DFT results

Within r2SCAN+rVV10//rev-vdW-DF2, the SiBr3Cl adsorbate on the Si termination of HfSi(210) (axis convention b < c < a) (remark: the same calculation in rev-vdW-DF2 missed its lab check on binding energies) is found to have a harmonic-oscillator adsorption free energy at 10 Pa, 200 °C of 0.43 eV, a harmonic-oscillator adsorption free energy at 10 Pa, 300 °C of 0.69 eV and a harmonic-oscillator adsorption free energy at 10 Pa, 400 °C of 0.94 eV.